When Al3Ga2Ta2Zn (P-4m2) is calculated with r2SCAN, the Ta-site V_zz is -14.7 ×10²¹ V/m², the Ta-site field-gradient asymmetry parameter is 0.36, the Ta NQCC (absolute value) is 1124 MHz, the position of the highest-frequency peak in the tantalum NQR spectrum is 238 MHz, the Zn-site V_zz is -3.82 ×10²¹ V/m² and the Zn-site field-gradient asymmetry parameter is 0.00.
When C14H9IN4O2 (P2_1) is calculated with r2SCAN+rVV10, the electron effective mass for density of states calculations is 8.4 m_0, the N_C (300 K) is 6.1e+20 per cm³, the E_CB2 − E_CB1 is 0.00 eV, the effective mass of holes is 2.6 m_0, the effective hole mass for density of states calculations is 3.0 m_0 and the effective density of states at the valence band edge at 300 K is 1.3e+20 per cm³.